Formula, Space group, Case, Functional, Zero phonon line (electron capture at charge 0) [eV], Relaxation energy (electron capture at charge 0) [eV], Mean phonon energy (electron capture at charge 0) [meV], Lower bound on the Huang Rhys factor (electron capture at charge 0), Classical barrier to nonradiative capture (electron capture at charge 0) [eV]
tetragonal Rb2SeI2Cl4, I4/m, S-for-Cl substitution (SCl), r2SCAN+rVV10 with HSE06 band edges, 0.80, 0.78, 19, 40.4, 0.00